Ca₄Zr₃TaN₈ in R-3m, no. 166 by r²SCAN+D3(BJ) → mean density of states in a window of roughly ±0.4 eV centred on E_F 0.128 states/eV per atom
ScTaN₂ in P6₃/mmc, no. 194 by r²SCAN → mean density of states in a window of roughly ±0.4 eV centred on E_F 0.035 states/eV per atom